Computed values

HfTi4C5 (I4/m, #87)
functional: r²SCAN
length of lattice vector a: 6.950 Å
lattice parameter c: 4.407 Å

PtNiO2(11-20) (R-3m, #166), 8.5 Å thick film
functional: GGA-PBEsol
remark: not the ground state
density of states N(E) averaged over approximately E_F ± 0.2 eV: 0.631 states/eV per atom
spin polarization around the Fermi energy: 36.51 %
largest single-site spin moment (m_max): 0.957 μB

Ni2Zn2Ge(10-10) (P-3m1, #164), 3.4 Å thick film
functional: MACE-MPA-0 (machine-learned potential)
surface energy σ: 1.43 J m-2

MnP-type NiGe
functional: r²SCAN
density of states N(E) averaged over approximately E_F ± 0.4 eV: 0.303 states/eV per atom

V2MoMn (P4/mmm, #123)
functional: OFR2
density of states N(E) averaged over approximately E_F ± 0.4 eV: 0.619 states/eV per atom

VCrMnSi (F-43m, #216)
functional: r²SCAN-L
remark: doubtful
magnetization M: 0.50 μB/atom

Ti3FeIr2 (P4/mmm)
functional: HSE
density of states N(E) averaged over approximately E_F ± 0.4 eV: 0.366 states/eV per atom

PdNi2Sn4 (R-3m, #166)
functional: GGA-PBEsol
bulk modulus B: 113 GPa

Ti4CoNiAl5 (Pm, #6)
functional: rVV10
density of states N(E) averaged over approximately E_F ± 0.4 eV: 0.661 states/eV per atom

ScTl2SbTe4 (P2/m, #10), Hg_Tl (site 1 of 2), site fraction 1/8
functional: r²SCAN
length of lattice vector a: 7.604 Å
unit-cell parameter b: 4.338 Å
lattice parameter c: 8.331 Å
avg. dopant–NN distance (6 neighbors): 3.351 Å
ΔV_atom/V_atom: -1.272 %

MgTi2Nb (P4/mmm, #123), Hf_Ti, site fraction 1/16
functional: OFR2
remark: doubtful: it includes the strain energy of another functional's geometry
substitution energy E_sub: 0.09 eV

MgRh2Si(001) (Cmcm, #63), 14.0 Å thick film
functional: HISS
remark: doubtful: it includes the strain energy of another functional's geometry
surface energy σ: 1.93 J m-2

Sc2Zr2N3(001) (C2/m, #12), 5.4 Å thick film
functional: r²SCAN
surface energy σ: 2.11 J m-2

Ti5CuSb2 (C2/c, #15), Fe_Cu, site fraction 1/4
functional: GGA-PBEsol
substitution energy E_sub: -0.21 eV

NbCr2Se6, V_Se^{0} (next to 1 Cr and 2 Nb) in a sheet, cell size N_atoms = 27
functional: GGA-PBEsol
density of states N(E) averaged over approximately E_F ± 0.4 eV: 0.481 states/eV per atom
spin polarization around the Fermi energy: 14.93 %
net spin magnetic moment per cell: 10.78 μB
largest single-site spin moment (m_max): 2.482 μB

CaRhN (P4_2/mmc, #131), Al_Rh, site fraction 1/8
functional: HSE
remark: doubtful: it includes the strain energy of another functional's geometry
substitution energy E_sub: -0.45 eV